Ti$_2$Pt$_2$SnPb [P$\bar{4}$m2]; PBE (remark: doubtful: it includes the strain energy of another functional's geometry); mixing energy relative to TiPtSn and TiPtPb in the F$\bar{4}$3m structure -0.040 meV atom⁻¹